{"formula": "monoclinic In₂Ga₂PAs₃", "sg": "Pm", "case": "neutral fluorine at an interstitial site (Fᵢ), vs. pure elements, 32 atoms/cell", "xc": "HSE06 hybrid DFT", "remark": "doubtful: it includes the strain energy of another functional's geometry", "defect formation energy [eV]": -1.56}
{"formula": "BaMnS2O8", "sg": "R-3", "case": "neutral O vacancy (4-fold site), 36-atom cell, from the pure elements", "xc": "r2SCAN meta-GGA", "defect formation energy [eV]": 3.14}
{"formula": "rhombohedral Rb₃NbSeTe₃", "sg": "R3m", "case": "neutral rubidium vacancy (V_Rb), vs. pure elements, 32 atoms/cell", "xc": "r2SCAN meta-GGA", "defect formation energy [eV]": 3.25}
{"formula": "trigonal Zn₄S₂SeTe", "sg": "P3m1", "case": "neutral zinc vacancy (V_Zn) (site 1 of 8), vs. pure elements, 48 atoms/cell", "xc": "SevenNet-l3i5 (machine-learned potential)", "defect formation energy [eV]": 1.66}
{"formula": "Sc2PdCu", "sg": "P4/mmm", "case": "neutral Sc vacancy, 32-atom cell, from the pure elements", "xc": "HSE06 hybrid DFT", "remark": "doubtful: it includes the strain energy of another functional's geometry", "defect formation energy [eV]": 2.35}
{"formula": "cubic Bi₂Pd", "sg": "Pa3̄", "case": "neutral bismuth on the palladium site (Bi_Pd), 24-atom cell, Bi-rich growth conditions", "xc": "r2SCAN meta-GGA", "remark": "doubtful", "defect formation energy [eV]": 0.99}
{"formula": "Bi3Se3O", "sg": "P63/m", "case": "neutral Bi vacancy, 28-atom cell, from the pure elements", "xc": "HSE06 hybrid DFT", "remark": "doubtful: it includes the strain energy of another functional's geometry", "defect formation energy [eV]": -0.39}
{"formula": "NaO", "sg": "P63/mmc", "case": "neutral Na vacancy (site 2 of 2), 32-atom cell, O-rich", "xc": "MS-B86bl", "remark": "doubtful: it includes the strain energy of another functional's geometry", "defect formation energy [eV]": 0.37}
{"formula": "tetragonal RuPt₄", "sg": "I4/m", "case": "neutral platinum vacancy (V_Pt), 30-atom cell, Pt-rich growth conditions", "xc": "DFT (PBEsol)", "defect formation energy [eV]": 1.26}
{"formula": "trigonal NbMo₃SSe₇", "sg": "P3m1", "case": "neutral copper at an interstitial site (Cuᵢ), vs. pure elements, 36 atoms/cell", "xc": "rVV10", "defect formation energy [eV]": 0.54}
{"formula": "Cu3NbSe3Te", "sg": "R3m", "case": "neutral Te vacancy, 32-atom cell, from the pure elements", "xc": "DFT (PBEsol)", "defect formation energy [eV]": 3.47}
{"formula": "monoclinic ZrTi₃Pt₄Si₄", "sg": "Pm", "case": "neutral platinum vacancy (V_Pt) (site 3 of 4), vs. pure elements, 24 atoms/cell", "xc": "DFT (PBEsol)", "defect formation energy [eV]": 3.14}
{"formula": "cubic antiperovskite Rb₃AuO", "case": "neutral argon at an interstitial site (Arᵢ), vs. pure elements, 40 atoms/cell", "xc": "DFT (PBEsol)", "defect formation energy [eV]": 0.70}
{"formula": "tetragonal Ca₂Ir₂GaSi", "sg": "P4mm", "case": "neutral silicon on the gallium site (Si_Ga), vs. pure elements, 24 atoms/cell", "xc": "r2SCAN meta-GGA", "defect formation energy [eV]": -0.52}
{"formula": "rhombohedral KNa₂Ag₃P₂", "sg": "R3̄m", "case": "neutral hydrogen at an interstitial site (Hᵢ), vs. pure elements, 32 atoms/cell", "xc": "DFT-LDA", "defect formation energy [eV]": 0.47}
{"formula": "tetragonal CrIr₂Zn", "sg": "P4/mmm", "case": "neutral iridium vacancy (V_Ir), vs. pure elements, 32 atoms/cell", "xc": "PET-OMat-S (machine-learned potential)", "defect formation energy [eV]": 2.25}